Computed values

With HSE06, we obtain for interstitial H in clinopyroxene ZnSiO3 (space group C2/c) a (-1/+1) CTL above the VBM of 4.44 eV and a (-1/+1) CTL below the CBM of 1.10 eV. With HSE06, we obtain for a C dopant on an O site in W2La2O9 (space group P-1, No. 2) (lattice site 2i, frac. coords [0.49, 0.15, 0.72]) (remark: further charges may be stable) a (+2/+4) CTL above the VBM of 2.77 eV, a (+2/+4) CTL below the CBM of 1.72 eV, a (0/+2) CTL above the VBM of 3.16 eV, a (0/+2) CTL below the CBM of 1.33 eV, a (-2/0) CTL above the VBM of 3.43 eV and a (-2/0) CTL below the CBM of 1.06 eV. Calculations on Si on Zr's site in monoclinic ZrO2 (space group P21/c) with PBE0 (remark: some electrons of Si_Zr(-2) may be the host's own) yield a (-2/-1) CTL above the VBM of 5.23 eV. Calculations on a native Al interstitial in Al2GaN3 (space group Cc, No. 9) with r2SCAN with HSE06 band edges yield a (+1/+3) CTL above the VBM of 3.47 eV, a (+1/+3) CTL below the CBM of 1.10 eV, a (0/+1) CTL above the VBM of 4.16 eV and a (0/+1) CTL below the CBM of 0.41 eV. Calculations on an O vacancy in Nb2Sr4O9 (space group P6_3/m, No. 176) (lattice site 12i, frac. coords [0.08, 0.35, 0.6]) with DD-RSH-CAM (remark: further charges may be stable) yield a (+1/+2) CTL above the VBM of 4.24 eV, a (+1/+2) CTL below the CBM of 2.89 eV, a (0/+1) CTL above the VBM of 4.94 eV and a (0/+1) CTL below the CBM of 2.19 eV. Calculations on an interstitial Cu atom in aragonite-type strontium carbonate with HSE06 yield a (+1/+2) CTL above the VBM of 1.00 eV, a (+1/+2) CTL below the CBM of 5.44 eV, a (-1/+1) CTL above the VBM of 5.10 eV and a (-1/+1) CTL below the CBM of 1.35 eV. Calculations on an interstitial H atom in zincblende indium(III) phosphide (space group F-43m, No. 216) with r²SCAN yield a (-1/+1) CTL above the VBM of 1.03 eV. With HSE06, we obtain for the Sn–N complex (Sn_Ge–N_Ge) in α-germanium a (0/+1) CTL above the VBM of 0.35 eV, a (0/+1) CTL below the CBM of 0.40 eV, a (-1/0) CTL above the VBM of 0.46 eV and a (-1/0) CTL below the CBM of 0.29 eV.